Simulation summary

| Crystal | Space group | Case | Theory | Remark | Result |
|---|---|---|---|---|---|
| tetragonal Sr3Co2O4Cl2 | No. 139 | (101) surface plane, 7.6 Å thick film | DFT-LDA | doubtful: it includes the strain energy of another functional's geometry | γ_surf 1.17 J m⁻² |
| trigonal Mo2C | No. 162 | Cu on the Mo site, substitution level 1/18 | r2SCAN+D3(BJ)-ATM | doubtful | substitution energy 1.35 eV |
| Nb11W | Immm | (001) surface, 14.7 Å film | PET-OMat-S (machine-learned potential) | - | γ_surf 2.23 J m⁻² |
| monoclinic CuIn2Sn2 | No. 15 | - | PET-OMAD-S (machine-learned potential) | - | isotropic shear modulus μ (Hill approximation) 16.12 GPa; VRH Young's modulus 43.81 GPa; Hill-averaged Poisson ratio 0.359; polycrystalline longitudinal sound velocity 3.086 km s⁻¹; speed of sound (shear waves, polycrystal) 1.448 km s⁻¹; θ_D^el 170.8 K |
| monoclinic Cd2SnSe3S | No. 8 | - | DFT (PBEsol) | - | volume per atom 28.0 A^3/atom |
| tetragonal Zr4RuRh | No. 123 | - | r2SCAN+rVV10 | - | formation energy from the elements -0.53 eV per atom |
| tetragonal Co2PdNi2 | No. 139 | - | r2SCAN meta-GGA | - | volume per atom 11.6 A^3/atom |
| Ta2CS2 | - | 2D slab | r2SCAN meta-GGA | - | near-Fermi-level density of states (DOS, window half-width ≈ 0.4 eV) 0.254 states/eV per atom |